Computed values

Within PBEsol, the (001) Fe2Ni surface in Cmcm (film 6.8 angstroms in thickness) is found to have a net magnetic moment μ of 2.03 μB/atom.
Within HSE06, the (110) Ba2AuSb surface in Fm-3m (film 14.3 angstroms in thickness) is found to have a ⟨dNN⟩ of 3.479 angstrom, a z_max − z_min of the slab's atomic positions of 11.66 angstrom and a minimum interatomic distance of 3.419 angstrom.
the (110) MnFe2Ga surface in Fm-3m (film 6.0 angstroms in thickness) was studied in PBEsol (remark: not the ground state), where its work function φ equals 4.82 eV.
A Zn-for-Ag substitution in Co3Ag in P-6m2 (1 in every 9 substituted) was studied in r2SCAN+rVV10 (remark: doubtful: the cells may differ in a second way, such as a distortion that only some of them made, so their differences needn't come from the stated change), where its mean density of states in a window of roughly ±0.4 eV centred on EF equals 0.753 states/eV per atom, its net spin magnetization integrated over the cell equals 50.18 μB and its largest atomic spin magnetic moment equals 2.050 μB.
A neutral Ta vacancy defect in Ta2Pt9Ag in P4/mmm (pure-element reservoirs, 24-atom supercell) was studied in r²SCAN, where its E_f equals 3.81 eV.
WAu in Pm-3m was studied in LDA, where its mean density of states in a window of roughly ±0.2 eV centred on EF equals 1.322 states/eV per atom and its mean carrier speed at the Fermi energy equals 3.664 10⁵ m/s.
Within PBEsol, Mn2Co3Ge in P-3m1 is found to have a second-order elastic constant C13 of 126.8 GPa, a second-order elastic constant C33 of 428.2 GPa, a second-order elastic constant C44 of 94.03 GPa, a largest atomic spin magnetic moment of 2.908 μB, a polycrystalline Poisson's ratio ν (Hill average) of 0.295 and a polycrystalline longitudinal elastic wave velocity vl of 6.483 km/s.
CoFe in P-6m2 was studied in OFR2, where its mean density of states in a window of roughly ±0.4 eV centred on EF equals 1.187 states/eV per atom, its spin polarization P close to the Fermi level equals -66.92 % and its largest atomic spin magnetic moment equals 2.581 μB. As measured, CoFe (CuZn type, Pm-3m) has an ordered moment of 3 μB (for Fe, ordered state).
The (010) surface of Sc3AsSe2 in C2/m (11.5 Å film) was studied in r²SCAN, where its mean density of states in a window of roughly ±0.2 eV centred on EF equals 0.619 states/eV per atom.
A Pt-for-Ir substitution in IrSn2 in Fm-3m (1 in every 8 substituted) was studied in HSE06, where its mean density of states in a window of roughly ±0.4 eV centred on EF equals 0.334 states/eV per atom.
Within HSE06, Y4Hf2ZrO12 in P1 is found to have a calculated Eg of 5.82 eV.
Within r²SCAN, neutral antisite Ag on the Cu sublattice in AgCu2 in I4/mmm (27-atom host supercell) is found to have a mean density of states in a window of roughly ±0.4 eV centred on EF of 0.272 states/eV per atom.